First-principles data

a free-standing (010) slab of polar orthorhombic (Pca21) HfO2 with 4 cation layers (polar axis c, bare) was studied in r2SCAN+rVV10 (remark: not checked against measurements; it may have no barrier to the lower form; only metastable), where its surface stress f_xx (x along the 5.04 Å cell edge, tensile > 0) equals -2.39 N/m, its surface stress component perpendicular to the 5.04 Å axis (positive in tension) equals 1.02 N/m and its unsigned shear surface stress along the cell's 5.04 Å side equals 0.01 N/m.